Calculated properties

Within PET-OMat-S (machine-learned potential), Co1 Gd1 Pb2 Si1 (No. 42) is found to have a G_H of 24.15 GPa, a Young's modulus E in the Hill approximation of 65.02 GPa, a ΔH_mix relative to GdCoSi3 (I4mm) and GdCoPb3 (I4mm) of 126.7 meV/atom, a Poisson's ratio from the Hill-averaged bulk and shear moduli of 0.346, an isotropic aggregate V_P of 3.268 km s⁻¹ and a shear sound speed (polycrystalline) of 1.584 km s⁻¹.